Task: estimate the r2SCAN result for layered LiCoO₂ in R3̄m (+2.4% uniaxial strain parallel to [11̄00]).
Answer: average lateral strain -0.513 %